Computed values

crystal, case, theory, remark, result
wurtzite ZnO with Be on 25% of the cation sites, "(0001) film at -3% biaxial strain, one quasi-random Zn36Be12O48 cell", r2SCAN+rVV10, not checked against measurements; functionals disagree widely, electromechanical coupling factor kt² 0.8 %
clean Mo(110), "reaction [CH3S]* + MoCl5 → Cl* + [CH3S]MoCl4 at a full inhibitor layer of methanethiol (bound by MeSH → CH3S* + ½ H2; 7.8 per nm²), cell footprint 1.54 nm², gas pressure set to 10 Pa", transition-state theory on r2SCAN+rVV10, "not checked against measurements; each molecule is taken to wait as the bound ion; from a constrained structure, not a true saddle; the adsorbed precursor is ionized, so this holds only at about one per cell; with estimated vibrations", Arrhenius activation energy for reaction from the adsorbed state (400 °C) 1.76 eV; log10 of the frequency factor for reaction of the adsorbed molecule in s⁻¹ at 400 °C 12.0; decadic logarithm of the rate coefficient in s⁻¹ for reaction out of the adsorbed state at 400 °C -1.2